Computed values

CsLiFeCrV2O9 in P21/m by r2SCAN -> ΔEf -2.38 eV/atom
AgIn(SeO4)2 in C2/m by HSE06 -> calculated Eg 2.81 eV
TlF2 in R-3m by r2SCAN -> calculated direct gap Eg^dir 2.73 eV
ZnNi2ZrO5 in Cm by r2SCAN+U -> crystal density 5.91 g/cm³, energy above the convex hull of competing phases 97 meV atom⁻¹
CsCl-type HfCo, double counting: fixed, bands: pbesol, kelvin: 600 by PBEsol+DMFT at 600 K with a fixed double counting -> magnetic-ion character at the poorer band edge in DMFT, set to 0 if gapless or if a wide band determines the gap 0.00 %
La3AuO6 in P-1, no spin by r2SCAN -> crystal density 6.90 g/cm³, cohesive energy 6.12 eV/atom
MnHf2MoN2 in Pmma by r2SCAN -> volume 12.7 Å3/atom
Fe2InIrO6 in P-3m1 by r2SCAN -> ΔEf -1.42 eV/atom
Ca4HfAs4 in Cm by r2SCAN -> crystal density 4.51 g/cm³, energy above the convex hull of competing phases 48 meV atom⁻¹, cohesive energy 4.23 eV/atom
Zr3N in P-31m by r2SCAN -> volume 18.5 Å3/atom
ZnMn3Te4 in P-3m1 by r2SCAN+rVV10 -> ΔEf -0.51 eV/atom
La2NiN2 in I4/mmm by r2SCAN -> volume 17.0 Å3/atom